Calculated properties

* monoclinic ordered Li$_{2}$Si$_{0.5}$Ge$_{0.5}$S$_{3}$ (space group Cm): DFT-PBEsol density 2.264 g/cm^3, mean nearest-neighbor separation 2.224 Å, lattice parameter a 6.737 Å, unit cell dimension b 11.42 Å, c 6.738 Å, ∠(a, c) of the conventional cell 114.8 deg
* orthorhombic AgCuBa$_{2}$As$_{2}$ (space group Amm2): DFT-HSE06 density 5.253 g/cm^3, mean nearest-neighbor separation 2.687 Å, lattice parameter a 10.21 Å, unit cell dimension b 4.862 Å, c 15.18 Å, mean Ag–neighbor distance (4 nearest neighbors) 2.566 Å
* hexagonal VHf$_{6}$Sb$_{2}$ (space group P$\bar{6}$2m): DFT-PBEsol density 12.27 g/cm^3, mean nearest-neighbor separation 2.808 Å, lattice parameter a 7.636 Å, c 3.660 Å, mean Hf–neighbor distance (2 nearest neighbors) 2.795 Å
* cubic PbZn$_{3}$Se$_{4}$ (space group Pm$\bar{3}$m): DFT-r2SCAN density 6.907 g/cm^3, mean nearest-neighbor separation 2.786 Å, lattice parameter a 5.571 Å, mean Pb–neighbor distance (6 nearest neighbors) 2.786 Å, mean Zn–neighbor distance (6 nearest neighbors) 2.786 Å
* orthorhombic CdPb$_{4}$Te$_{3}$S$_{2}$ (space group Imm2): DFT-HSE06 density 7.633 g/cm^3, mean nearest-neighbor separation 2.996 Å, lattice parameter a 4.369 Å, unit cell dimension b 6.239 Å, c 22.16 Å, mean Te–neighbor distance (6 nearest neighbors) 3.184 Å
* cubic ordered Cr$_{6}$Al$_{0.5}$Ga$_{0.5}$Ge (space group Fm$\bar{3}$): DFT-r2SCAN density 7.671 g/cm^3, mean nearest-neighbor separation 2.333 Å, lattice parameter a 9.085 Å, mean Ga–neighbor distance (12 nearest neighbors) 2.536 Å, mean Al–neighbor distance (12 nearest neighbors) 2.540 Å
* monoclinic Rb$_{2}$TeBr$_{2}$Cl$_{2}$I$_{2}$ (space group C2/m): DFT-r2SCAN density 3.849 g/cm^3, mean nearest-neighbor separation 2.875 Å, lattice parameter a 10.63 Å, unit cell dimension b 11.29 Å, c 7.685 Å, ∠(a, c) of the conventional cell 132.9 deg
* orthorhombic BiCu$_{6}$AsTe$_{8}$ (space group Amm2): DFT-r2SCAN density 6.343 g/cm^3, mean nearest-neighbor separation 2.581 Å, lattice parameter a 8.541 Å, unit cell dimension b 8.568 Å, c 12.06 Å, mean As–neighbor distance (4 nearest neighbors) 2.733 Å
* tetragonal Mo$_{2}$PbCaO$_{8}$ (space group I$\bar{4}$): DFT-r2SCAN density 5.598 g/cm^3, mean nearest-neighbor separation 1.906 Å, lattice parameter a 5.354 Å, c 11.74 Å, mean Ca–neighbor distance (8 nearest neighbors) 2.506 Å, mean Pb–neighbor distance (8 nearest neighbors) 2.586 Å
* orthorhombic ordered FrZn$_{0.5}$Cd$_{0.5}$Sb$_{0.75}$As$_{0.25}$ (space group Imm2): DFT-PBEsol density 6.274 g/cm^3, mean nearest-neighbor separation 3.056 Å, lattice parameter a 4.660 Å, unit cell dimension b 23.91 Å, c 8.020 Å, mean As–neighbor distance (3 nearest neighbors) 2.602 Å
* Zr3Ni4BiAsSb2 (space group I222): DFT-HSE06 density 8.005 g/cm^3, mean nearest-neighbor separation 2.533 Å, lattice parameter a 5.970 Å, unit cell dimension b 6.099 Å, c 11.80 Å, mean Bi–neighbor distance (8 nearest neighbors) 2.846 Å
* monoclinic Al$_{4}$Pt$_{3}$ (space group C2/m): DFT-r2SCAN density 10.63 g/cm^3, mean nearest-neighbor separation 2.526 Å, mean Pt–neighbor distance (11 nearest neighbors) 2.721 Å
* monoclinic ordered Cs$_{0.5}$Na$_{0.5}$Mg$_{0.5}$Cd$_{0.5}$Sb (space group Cm): DFT-r2SCAN density 4.554 g/cm^3, mean nearest-neighbor separation 3.106 Å, mean Cd–neighbor distance (7 nearest neighbors) 3.016 Å, mean Mg–neighbor distance (7 nearest neighbors) 3.043 Å
* monoclinic GaAl$_{2}$Li$_{3}$S$_{6}$ (space group Cm): DFT-PBEsol density 2.678 g/cm^3, mean nearest-neighbor separation 2.401 Å, lattice parameter a 6.104 Å, unit cell dimension b 10.57 Å, c 6.795 Å, ∠(a, c) of the conventional cell 107.6 deg
* orthorhombic Al$_{6}$Ag$_{6}$YLa$_{2}$ (space group Fmmm): DFT-r2SCAN density 6.199 g/cm^3, mean nearest-neighbor separation 2.744 Å, lattice parameter a 6.085 Å, unit cell dimension b 11.36 Å, c 18.22 Å, mean Y–neighbor distance (16 nearest neighbors) 3.429 Å
* Ga3AlN2P2 (space group P1): DFT-r2SCAN density 4.429 g/cm^3, mean nearest-neighbor separation 2.062 Å, mean Ga NN distance 2.028 Å